gaseous Se(SiH3)2⁻, doublet, anion of: bis(silyl)selenium / ωB97X-D3(BJ) (remark: the ion is at best metastable) / shortest Se–Si bond length (central atom to ligand): 2.207 Å / longest center-to-ligand Se–Si distance: 2.791 Å / Si–Se–Si angle: 84 deg